Computed values

With HSE06 (our DFT code, free layers: 2, k points: 12, layers: 4, vacuum ang: 18), we obtain for oxygen on Rh(111) an O adsorption energy at 1/4 ML coverage of -1.82 eV, a differential E$_{ad}$ of O (θ from 1/4 to 1/2 ML) of -1.57 eV, a differential E$_{ad}$ of O (θ from 1/2 to 1 ML) of -0.902 eV and a work function change at 1/4 ML of 0.94 eV.
Calculations on the O/Ir(111) adsorption system with the mean of r²SCAN and BEEF-vdW yield an O adsorption energy at 1/4 ML coverage of -1.59 eV, a differential E$_{ad}$ of O (θ from 1/4 to 1/2 ML) of -1.30 eV, a differential E$_{ad}$ of O (θ from 1/2 to 1 ML) of -0.33 eV, a work function change at 1/4 ML of 0.24 eV, a ν(O–surface) at 1/4 ML coverage of 487 cm⁻¹ and a ΔE$_{swap}$ of the top two layers with O adsorbed of 0.00 eV atom⁻¹.
With BEEF-vdW (VASP, free layers: 2, k points: 12, layers: 4), we obtain for O/Ir/Pt/Ir(111) an O adsorption energy at 1/4 ML coverage of -1.81 eV, a differential E$_{ad}$ of O (θ from 1/4 to 1/2 ML) of -1.37 eV, a differential E$_{ad}$ of O (θ from 1/2 to 1 ML) of -0.304 eV, a work function change at 1/4 ML of 0.21 eV and a ν(O–surface) at 1/4 ML coverage of 493 cm⁻¹.
Calculations on oxygen on Hf(0001) at +1.5% strain with HSE06 (VASP, free layers: 2, layers: 6) yield an O adsorption energy at 1/4 ML coverage of -6.45 eV.